Calculated properties

Task: estimate the hybrid DFT (HSE06) result for an O vacancy with added NH near the interface of amorphous HfO2 on amorphous SiO2 (5.5 Å into the amorphous SiO2 from interface 1) (remark: one site in one model).
Answer: net magnetic moment (spin only) in charge state +2 0.00 Bohr magnetons

Q: What does harmonic transition-state theory on rev-vdW-DF2 give for the dissociation of adsorbed HCOOH to adsorbed COOH and H on Ru(0001) with 2.5 preadsorbed acetylacetonate ligands per nm² (1.59 nm² cell, acac: acetylacetonate) (remark: this method missed its lab check on clean surfaces' barriers; the saddle is mainly another motion than the bond's breaking)?
A: The decadic logarithm of the forward rate coefficient in s⁻¹ at 200 °C is 11.5, the decadic logarithm of the forward rate coefficient in s⁻¹ at 300 °C is 11.8, the decadic logarithm of the forward rate coefficient in s⁻¹ at 400 °C is 12.0 and the log10 of the reverse rate coefficient in s⁻¹ per surface site at 300 °C, for unit coverages of the reacting species is 3.5.

Task: estimate the DFT (r2SCAN) result for a pair made of N-site C and the Al vacancy (C_N–V_Al) in wurtzite AlN (P63mc) (net spin 1 μB at charge +3 and 0 μB at charge +2) (remark: it has rearranged away from the named sites; the same atoms are lower as another defect; an unsure charge correction; such values missed their lab check).
Answer: relaxation energy in charge state +3, from the equilibrium geometry of charge state +2 0.75 eV, SHR in charge state +3, from the geometry of charge state +2 16, effective harmonic phonon energy of the q = +3 potential energy curve in the +3/+2 configuration coordinate diagram 38 meV, relaxation energy in charge state +2, from the equilibrium geometry of charge state +3 1.14 eV, SHR in charge state +2, from the geometry of charge state +3 22 and effective harmonic phonon energy of the q = +2 potential energy curve in the +3/+2 configuration coordinate diagram 48 meV

Task: estimate the hybrid DFT (HSE06) result for Hf0.75Zr0.25O2 in the tetragonal P42/nmc structure with Ca replacing 6.25% of the cations, charge-balanced by vacancies on 3.12% of the O sites (stress-free, one quasi-random Hf23Zr7Ca2O62 cell) (remark: not checked against measurements; the tetragonal cell is distorted, and is tetragonal only on average).
Answer: minimum pseudocubic lattice parameter 5.098 Å, middle pseudocubic lattice parameter 5.105 Å and largest pseudocubic lattice parameter 5.155 Å

Q: What does hybrid DFT (HSE06) give for a pair made of Zr-site Hf and O-site N (Hf_Zr–N_O) in baddeleyite (ZrO2) (charge 0, spin 1/2, on the O site with 3 Zr at a mean 2.09 Å, about C1 symmetry, nucleus: O with 3 Zr at 2.05 to 2.15 Å, 2.83 Å from the atom with the most spin) (remark: this charge is never the stable one)?
A: The isotropic hyperfine parameter a for ¹⁷O is -5.44 MHz, the ¹⁷O anisotropic HFCC A_aniso (A∥ = A_iso + 2A_aniso) is -4.04 MHz, the Voronoi spin population of the atom is 0.024 electrons, the Ns↑ − Ns↓ in the atom's PAW sphere is 0.001 electrons and the PAW-sphere p spin population of the atom is 0.019 electrons.

Task: estimate the PBE0-D3(BJ)//ωB97X-D3(BJ) result for the product complex of the gas-phase abstraction WOF4 + GeH3 → WOF3 + GeH3F (doublet) (remark: not checked against measurements; strong spin-orbit coupling is left out).
Answer: relative enthalpy at 298 K (vs. separated reactants) -66.1 kJ mol⁻¹

Q: What does DD-r²SCAN give for a pair made of Si-site P and Si-site P (P_Si–P_Si) in β-Si3N4 (P63/m) (net spin 0 μB at charge 0 and 1 μB at charge -1) (remark: it has rearranged away from the named sites; one charge is never the lowest (negative U))?
A: The (0/-1) defect level above the top of the valence band is 5.36 eV and the (0/-1) defect level below the bottom of the conduction band is 1.59 eV.

Q: What does PBEsol on r²SCAN+rVV10 geometries give for a shorted Ir(110)/t-Hf0.5Zr0.5O2(100) (P42/nmc)/Ir(110) capacitor (8 cation planes thick, ordered alloy, clamped to the polar phase's lattice, pseudocubic indices, fourfold axis in the plane along the polar phase's long axis, fcc Ir strained to fit the film, abrupt single-domain model) (remark: the same calculation in HSE06 missed its lab check)?
A: The n-type Schottky barrier height ΦBn (mean of the two interfaces) is 1.69 eV and the hole barrier height averaged over both interfaces is 2.56 eV.

Q: What does HISS give for Sn on C's site next to a vacancy of C in C (Fd-3m) (net spin 1 μB at charge -1 and 0 μB at charge -2) (remark: this method missed its lab check)?
A: The (-1/-2) defect level above the top of the valence band is 3.31 eV and the (-1/-2) defect level below the bottom of the conduction band is 2.71 eV.

Task: estimate the RPBE//rev-vdW-DF2 result for Sc(Me-amd)Cp adsorbed on Sc/Si-terminated ScSi(010) (axes c < a < b) (Me-amd: N,N'-dimethylacetamidinate) (remark: the same calculation in rev-vdW-DF2 missed its lab check).
Answer: reaction energy to form it from solid scandium and gaseous CH4, NH3 and H2 8.68 eV

Q: What does hybrid DFT (HSE06) give for a pair made of O-site F and the O vacancy (F_O–V_O) in hexagonal La2O3 (P-3m1) (in its lowest form at each charge) (remark: the spin is unsure; the supercell may bias an open shell's anisotropy; not checked against measurements)?
A: The thermodynamic transition level ε(-2/-3) relative to the valence band maximum at a hydrostatic volumetric strain of -1.5% is 5.152 eV, the thermodynamic transition level ε(-2/-3) relative to the valence band maximum at a hydrostatic volumetric strain of +1.5% is 5.058 eV, the Fermi level above EV at which the stable charge state changes between -2 and -3, with -2% biaxial strain in the (001) plane is 5.228 eV, the Fermi level above EV at which the stable charge state changes between -2 and -3, with +2% biaxial strain in the (001) plane is 4.857 eV, the thermodynamic transition level (-2/-3) relative to the valence band maximum, uniaxial stress along [100] giving -1% strain, energetically preferred orientation is 5.086 eV and the thermodynamic transition level (-2/-3) relative to the valence band maximum, uniaxial stress along [100] giving +1% strain, energetically preferred orientation is 5.072 eV.

Task: estimate the r²SCAN+rVV10 on rev-vdW-DF2 geometries result for an ordered monolayer of the phosphonic acid C8H19O3P (R-PO(OH)2 → RPO3* + H2, R = octyl) on bare Al(111) surface (4.15 molecules per nm², 2 per cell) (remark: not checked against measurements; a thicker slab binds a little more weakly).
Answer: SAM formation energy per molecule vs the unfunctionalized surface and gas-phase precursor (negative if exothermic) -3.91 eV

Task: estimate the r²SCAN+rVV10 result for the removal of one surface atom as Hf(g) on adsorbate-free HfN(100) (0.81 nm² cell) (remark: not checked against measurements; an upper bound).
Answer: ΔE_removal at the most favorable site found, with any ligands drawn from the surface 8.68 eV

Task: estimate the RPBE on r²SCAN geometries result for one impact of a neutral 15 eV Ar atom on bare amorphous InGaZnO4 (incident along the normal, on a line that passes 0.86 Å from O 2.0 Å below the top and 1.02 Å from Zn 2.0 Å below the top, slab at 0 K, at the moment of the greatest force on the projectile) (remark: not checked against measurements; one trajectory, not a mean; a learned potential made the glass).
Answer: potential energy referenced to the undisturbed surface and a distant projectile 10.01 eV

Q: What does HSE06 on r²SCAN geometries give for a Ga atom (neighbours O at 1.85, 1.87 and 1.90 Å; H at 1.63 Å; nearest metal Zn at 2.95 Å; 1.63 Å from the defect) at an O vacancy holding one H (charge 0; as H on metal; the missing O was bonded to 3 Ga; nearest metals Ga at 1.9 Å, Ga at 2.0 Å, Ga at 2.4 Å, Zn at 2.9 Å and Zn at 3.4 Å) in amorphous Ga-Zn mixed oxide with a molar Ga-to-Zn ratio of 1:1 (remark: a learned potential made the glass; it may ionize in a larger cell; this form is never the stable one in HSE06)?
A: The Ns↑ − Ns↓ in the atom's PAW sphere is 0.074 electrons, the atomic p spin population (PAW sphere) is 0.049 electrons and the d-projected spin population within the atomic PAW sphere is 0.002 electrons.

Q: What does DFT (r2SCAN) give for a pair made of Zn-site Ag and the Zn vacancy (Ag_Zn–V_Zn) in zincblende ZnS (F-43m) (charge -1)?
A: The Bader charge of one S atom 1.7 Å from the defect center is -0.46 e, the mean Bader charge on 2 S atoms at 2.9 Å from the defect centre is -0.90 e, the mean Bader charge on 2 S atoms at 3.1 Å from the defect centre is -0.90 e, the mean Bader charge on 2 Zn atoms at 3.3 Å from the defect centre is 0.93 e, the Bader charge of one S atom 3.3 Å from the defect center is -0.49 e and the Bader charge of one S atom 4.1 Å from the defect center is -0.90 e.

Q: What does DFT (r2SCAN) give for diffusion of the interstitial N along the coincidence interface of Al3Sc(111) with Ti-terminated TiN(111) (matched at 1:4 surface cells, rotated by 0°, TiN strained by -3.4% and -3.4%) (remark: this method missed its lab check; an idealized interface)?
A: The energy barrier to migration along [10-1] is 1.70 eV, the energy barrier to migration along [-12-1] is 1.70 eV, the lowest-direction migration energy relative to bulk is 0.64 eV and the migration barrier in the easiest direction minus the bulk's, plus the segregation energy is -0.41 eV.

Q: What does PBE0-D3(BJ)//ωB97X-D3(BJ) give for the gas-phase abstraction Cu(P(CH3)3)(acac) + NH2 → Cu(CH3C(O)CHC(CH2)O)(P(CH3)3) + NH3 (acac: acetylacetonate) (remark: the same calculation in ωB97M-V missed its lab check on activation energies)?
A: The ΔH‡(298 K) relative to separated reactants on the doublet surface is 9.8 kJ mol⁻¹.

Q: What does rev-vdW-DF2 give for Al(CH3CH(CH2)CH3)3 adsorbed on Al/Ni-terminated NiAl(110) precovered with 2.4 Me-amd per nm² (1.64 nm² cell, Me-amd: N,N'-dimethylacetamidinate) (remark: it may split as it lands)?
A: The net charge of the adsorbed species by Bader analysis is -0.05 e, the Δφ on adsorption is 0.26 eV and the maximum harmonic vibrational wavenumber of the adsorbate is 3005 cm⁻¹.

Task: estimate the r²SCAN+rVV10 result for the reaction Al-O + HBr → Al-Br + H-O of one molecule with one Al-O bond in amorphous-phase Al2SiO5 (at one 2.09 Å bond picked for a low transition state, with the attacked Al bonded to 5 O, and the leaving O to 1 Si and 2 Al at angles of 92° and 132° to the bond, with the molecule beside it, before it reacts) (remark: a learned potential made the glass).
Answer: partial charge of the attacked aluminum from Bader analysis 2.51 e, AIM charge on the departing oxygen atom -1.66 e, AIM charge on the bromine atom from the reactant molecule -0.33 e and Bader effective charge of the H atom that undergoes transfer 0.30 e

Q: What does RPBE on r²SCAN+rVV10 geometries give for a shorted capacitor of polar (Pca21) Hf0.5Zr0.5O2 (001) on Ti-ended TiN(111) and under W(110) (8 cation planes thick, ordered alloy, rock-salt TiN and bcc W strained to fit the film, abrupt single-domain model, polarization counted from cubic fluorite, at the top electrode) (remark: the same calculation in r2SCAN+rVV10 missed its lab check; includes any change in the interface's bonding)?
A: The electron barrier with polarization pointing away from the electrode minus that with it pointing toward the electrode is -0.58 eV.

Q: What does harmonic transition-state theory on optB88-vdW//rev-vdW-DF2 give for the reaction Rh(CH2CHCH2)(CO)2* → Rh(CH2CHCH)(CO)2* + H* on Rh(211) precovered with 1.9 CH2CHCH2 per nm² (1.07 nm² cell) (remark: the same calculation in rev-vdW-DF2 missed its lab check on clean surfaces' barriers; the layer rearranges into a higher form than its reference, and a lower one may exist; may be too fast, as any rise to the separated fragments isn't counted)?
A: The decadic logarithm of the forward rate coefficient in s⁻¹ at 200 °C is 9.2, the decadic logarithm of the forward rate coefficient in s⁻¹ at 300 °C is 9.8 and the decadic logarithm of the forward rate coefficient in s⁻¹ at 400 °C is 10.2.

Task: estimate the r²SCAN+rVV10 result for an N atom (bonded to 2 C and Zr, and to Ga of the surface) of intact adsorbed ZrCp(NMe2)3 on bare GaAs (110) substrate (coverage 0.74 per nm²).
Answer: N–C bond length 1.47 Å, N–Zr bond length 2.38 Å, length of the N-Ga bond to the substrate 2.02 Å and perpendicular height above the outermost heavy atom of the adsorbate-free substrate 1.7 Å

Task: estimate the collision-limit rate theory on PBE0-D3(BJ)//ωB97X-D3(BJ) result for the gas-phase proton-transfer reaction ScCl3 + PH3 → Sc(PH2)Cl2 + HCl (remark: the same calculation in ωB97M-V missed its lab check on rates; no saddle was found, and the real rate may be far lower).
Answer: upper limit to log₁₀ k at 100 °C (high-pressure limit, k in cm³ molecule⁻¹ s⁻¹) -29.4, upper limit to log₁₀ k at 200 °C (high-pressure limit, k in cm³ molecule⁻¹ s⁻¹) -24.9, upper limit to log₁₀ k at 300 °C (high-pressure limit, k in cm³ molecule⁻¹ s⁻¹) -21.9 and upper limit to log₁₀ k at 400 °C (high-pressure limit, k in cm³ molecule⁻¹ s⁻¹) -19.8

Task: estimate the RPBE//r²SCAN+rVV10 result for the reaction O-H* + (O)2SiH2* → (O)3SiH* + H2 (later ligand exchange; following O-H* + SiH2Cl2 → O-SiH2Cl* + HCl and then O-H* + O-SiH2Cl* → (O)2SiH2* + HCl; the grafted Si is bonded to two O of the surface) on α-Al2O3(0001) bearing 15.3 bridging OH per nm² (hydroxylated) (1.37 nm² cell) (remark: not checked against measurements).
Answer: reaction energy ΔE with the products at infinite separation -0.41 eV, reaction energy excluding product desorption -0.38 eV and desorption energy E_des of the gaseous product -0.02 eV

Task: estimate the DFT-PBEsol result for amorphous Ta48Al12N40 (melt-quenched) (remark: a learned potential made the glass).
Answer: shortest Al–Al distance 2.54 Å, smallest distance between aluminum and nitrogen atoms 1.81 Å, smallest distance between aluminum and tantalum atoms 2.53 Å, shortest N–N distance 2.44 Å, smallest distance between nitrogen and tantalum atoms 1.93 Å and shortest Ta–Ta distance 2.62 Å

Task: estimate the HSE06 on r²SCAN+rVV10 geometries result for a parallel bilayer of MoGe2N4 in AbBcBbA BcCaCcB stacking (sites lettered from the bottom, anions in capitals) (remark: not checked against measurements).
Answer: valence-band maximum (VBM) at Γ vs. vacuum above the slab -5.749 eV, fraction of the VBM state localized on layer 1 from the bottom 79 %, fraction of the VBM state localized on layer 2 from the bottom 21 %, CB edge position (K point) vs. top vacuum level -4.474 eV, fraction of the CBM state localized on layer 1 from the bottom 0.00 % and fraction of the CBM state localized on layer 2 from the bottom 100 %

Task: estimate the hybrid DFT (HSE06) result for a pair made of Si-site Mg and Si on the C site (Mg_Si–Si_C) in 4H-SiC (on the hexagonal site of Si and the quasi-cubic site of C, net spin 2 μB at charge +2 and 1 μB at charge +1, in a metastable form at charge +2) (remark: it has rearranged away from the named sites; one charge is never the lowest (negative U)).
Answer: configuration coordinate displacement ΔQ for the +2/+1 transition 2.32 amu^½ Å and largest single-atom relaxation between charge states +2 and +1 0.31 Å

Q: What does r²SCAN + a Boltzmann size-effect model give for Ni3Sn4 (C2/m) ((101) top surface, current along [010], single crystal with fully diffuse surfaces) (remark: not checked against measurements; its bulk resistivity comes from a calculation that missed its lab check)?
A: The resistivity at 295 K for a film thickness of 5 nm is 16.5 micro-ohm cm, the resistivity at 295 K for a film thickness of 10 nm is 13.0 micro-ohm cm and the resistivity at 295 K for a film thickness of 20 nm is 11.1 micro-ohm cm.

Q: What does ωB97M-V/SMD//B3LYP-D4 give for the Si(OH)2-O Si-O bond of the ring Si(OH)2O(SiH2O) (a strained SiO2 cluster model) hydrolysed in water (3 further explicit waters, in pure water, associative path) (remark: this method missed its lab check; rough, as its top isn't a saddle)?
A: The gas-phase electronic contribution to the activation free energy at 25 °C is -12.3 kJ mol⁻¹ and the solvation part of ΔG_act (continuum model, T = 25 °C) is -17.2 kJ mol⁻¹.

Task: estimate the hybrid DFT (HSE06) result for Sn in an interstitial position (Sn_i) in fluorite CaF2 (in the lowest form on its migration path) (remark: depends on the cell's size; a rival form or path lies close; not checked against measurements).
Answer: charge-state +2 relaxation volume, Fermi level pinned to the valence band edge 31.0 Å^3 and relaxation volume (charge state +2, electron reservoir at the CBM) 55.3 Å^3

Q: What does optB88-vdW on rev-vdW-DF2 geometries give for an ordered monolayer of the phosphonic acid C10H6F17O3P (R-PO(OH)2 → RPO3* + H2, R = 1H,1H,2H,2H-perfluorodecyl) on bare Au(111) surface (2.75 molecules per nm², 1 per cell) (remark: this kind of calculation missed its lab check; such changes were mostly too negative; noisy by about 0.05 eV; without the herringbone reconstruction)?
A: The ΔΦ is 1.89 eV.